Computed values

crystal & space group & case & method & remark & surface formation energy [J/m²] \\
\hline
Y3InN & Pm-3m & (100) surface & DFT (PBE) & - & 1.11 \\
Mg2PdAg & P4/mmm & (110) surface & r2SCAN+rVV10 & - & 1.24 \\
tetragonal MgZrAl2 & P4/mmm & (111) slab & DFT (r2SCAN) & - & 1.50 \\
orthorhombic DyAcSi & Pnma & (201) slab & DFT (r2SCAN) & - & 0.90 \\
cubic YIn3Te4 & Pm-3m & (111) slab & r2SCAN+rVV10 & - & 0.43 \\
hexagonal CsHf3ZrN5 & P6_3mc & (0001) slab, another cut & r2SCAN+rVV10 & - & 1.40 \\
tetragonal Ta7Mo2Sn & P4/nmm & (001) slab & r2SCAN+rVV10 & - & 0.47 \\
cubic Pa3As4 & I-43d & (100) slab & DFT (PBE) & - & 1.17 \\
cubic Yb3Cu2Te4 & F-43m & (100) slab & r2SCAN+rVV10 & - & 0.58 \\
Heusler Cu2ZrAl & - & (100) slab & DFT (PBE) & - & 1.80 \\
La2ScMg & Fm-3m & (110) surface & DFT (PBE) & - & 0.82 \\
Cs2Ni4As3P & P4mm & (001) surface, no spin & DFT (PBE) & - & 0.25 \\
orthorhombic NbSn2 & Fddd & (001) slab & r2SCAN+rVV10 & - & 1.26 \\
tetragonal ThCoSi3 & I4mm & (101) slab, no spin & r2SCAN+rVV10 & - & 1.92 \\
half-Heusler MgPdSb & F-43m & (111) slab & DFT (r2SCAN) & - & 0.90 \\
CuZnS2 & I-42d & (110) surface & DFT (r2SCAN) & - & 0.55 \\
Pd6P & P4/mmm & (001) surface & DFT (r2SCAN) & - & 1.40 \\
tetragonal CsLaRu4As4 & P4/mmm & (001) slab & DFT (PBE) & - & 0.25 \\
tetragonal Pt5AuSn2 & I4mm & (101) slab & DFT (r2SCAN) & - & 1.15 \\
Rh2P & Fm-3m & (111) surface & DFT (PBE) & - & 1.54 \\
hexagonal LiZr2Te3 & P6_3/mmc & (0001) slab & r2SCAN+rVV10 & - & 0.56 \\
monoclinic BaNiAs & P2_1/c & (001) slab, no spin & DFT (r2SCAN) & - & 0.79 \\
tetragonal ordered PdPtSe0.5S1.5 & P-4m2 & (102) slab & r2SCAN+rVV10 & - & 0.97 \\
CsPt2Si2 & I4/mmm & (001) surface & DFT (r2SCAN) & - & 0.32 \\
tetragonal MgCuGe & P4/nmm & (101) slab & DFT (PBE) & - & 0.92 \\
Ba3Pd2Tl & P-3m1 & (11-20) surface & DFT (r2SCAN) & - & 0.37 \\
tetragonal Lu4YON4 & I4/m & (130) slab & DFT (PBE) & - & 1.13 \\
rhombohedral Ti4CH3 & R-3m & (0001) slab & r2SCAN+rVV10 & - & 1.69 \\
Ba3AsN & P63/mmc & (11-20) surface & r2SCAN+rVV10 & - & 0.65 \\
RaAuBi & P-6m2 & (10-11) surface & r2SCAN+rVV10 & - & 0.64 \\
monoclinic RaNiSi & C2/m & (10-1) slab, no spin & DFT (r2SCAN) & - & 0.71 \\
hexagonal TlScS2 & P6_3/mmc & (0001) slab, another cut & r2SCAN+rVV10 & may be polar & 0.94 \\